{"formula": "C27H28AsI2PPd", "sg": "P1, #1", "xc": "r²SCAN+rVV10", "average electron effective mass [m₀]": 11.00}
{"formula": "La2Au4InGe3", "sg": "P-4m2, #115", "xc": "r²SCAN", "ρλ along the worst axis [×10⁻¹⁶ Ω m²]": 29.8}
{"formula": "Ba2Pt4Zn3Ga", "sg": "P-4m2, #115", "xc": "r²SCAN", "mean Bader effective charge QB of Ba [e]": 1.31, "mean Bader effective charge QB of Pt [e]": -1.06, "mean Bader effective charge QB of Zn [e]": 0.38, "mean Bader effective charge QB of Ga [e]": 0.49}
{"formula": "Ga17Al12", "sg": "I-43m, #217", "xc": "r²SCAN", "unscreened plasma energy of the conduction electrons [eV]": 6.40, "lowest plasmon energy [eV]": 14.36, "−Re(ε)/Im(ε) at a wavelength of 633 nm": 2.9, "percentage of solar radiation absorbed by an opaque slab [%]": 8, "visible light transmission (VLT) through a 10 nm film [%]": 8, "mean imaginary part of the interband dielectric function from 800 to 2500 nm": 157}
{"formula": "Sc2TiPt3", "sg": "Immm, #71", "xc": "r²SCAN", "CIE L*": 78, "a* (CIELAB colour)": -5, "b* coordinate in CIELAB colour space": 7, "C*": 8}
{"formula": "TaNb4Pt", "sg": "P21/m", "xc": "r²SCAN", "real part of the dielectric function at 633 nm": -11, "optical dielectric constant (imaginary part, 633 nm)": 28}
{"formula": "RbKNa2Li12Si4O16", "sg": "I4/m", "xc": "HSE06", "calculated minimum direct band gap [eV]": 6.75, "calculated energy gap including spin-orbit interaction [eV]": 6.68}
{"formula": "CsRbMnF6", "sg": "F-43m", "xc": "r²SCAN+U", "magnetization [T]": 0.21}
{"formula": "NiIr4ZnGa2", "sg": "P4/mmm, #123", "xc": "r²SCAN", "imaginary part of the dielectric constant due to interband transitions at 0.5 eV": 24, "imaginary part of the dielectric constant due to interband transitions at 0.75 eV": 20, "imaginary part of the dielectric constant due to interband transitions at 1 eV": 28, "imaginary part of the dielectric constant due to interband transitions at 1.25 eV": 34, "imaginary part of the dielectric constant due to interband transitions at 1.5 eV": 26, "imaginary part of the dielectric constant due to interband transitions at 2 eV": 23}
{"formula": "La2Ag2Si3", "sg": "Cmcm, #63", "xc": "r²SCAN", "CIE L*": 76, "a* (CIELAB colour)": 1, "b* coordinate in CIELAB colour space": -1, "C*": 1}
{"formula": "Ti3Ni2Ir", "sg": "Cmmm, #65", "xc": "r²SCAN", "ΔEf [eV/atom]": -0.6}
{"formula": "BaCuCrS3", "sg": "P2_1/m, #11", "xc": "r²SCAN shifted to the HSE06 gap", "refractive index at 589 nm in a direction 20° from the a axis": 2.88, "refractive index along the b axis at 589 nm": 3.14, "refractive index (589 nm, 39° from c)": 3.35}
{"formula": "C14H14CdN4O4", "sg": "Iba2, #45", "xc": "HSE06", "calculated electronic band gap [eV]": 3.9}
{"formula": "ZrHTeBr", "sg": "R3m, #160", "xc": "r²SCAN+rVV10", "nearest-neighbour Zr–H distance [Å]": 2.12, "nearest-neighbour H–Br distance [Å]": 2.83, "nearest-neighbour Zr–Te distance [Å]": 2.89}
{"formula": "MgPd9Ga2", "sg": "P4/mmm, #123", "xc": "r²SCAN", "palladium 4d occupation number per atom": 9.3, "centre of gravity of the occupied Pd 4d states with respect to the Fermi energy [eV]": -2.65, "gallium 4s occupation number per atom": 1.2, "centre of gravity of the occupied Ga 4s states with respect to the Fermi energy [eV]": -6.42, "gallium 4p occupation number per atom": 2.0, "centre of gravity of the occupied Ga 4p states with respect to the Fermi energy [eV]": -3.84}
{"formula": "FeSeS", "sg": "P2_13, #198", "case": "57Fe Mössbauer resonance", "xc": "r²SCAN", "isomeric shift of Fe referred to alpha iron [mm/s]": 0.37, "QS(Fe) [mm/s]": -0.62, "EFG Vzz (Fe) [×10²¹ V/m²]": -3.75, "(Vxx − Vyy)/Vzz at the Fe site": 0.00}